Compound & Symmetry & Theory & Mean atomic volume [Å^3/atom] \\
\hline
Na5I4Br & I4/mmm & r2SCAN+rVV10 & 31.4 \\
monoclinic C$_{15}$H$_{18}$O$_5$S$_2$ & Cc & r2SCAN+rVV10 & 9.1 \\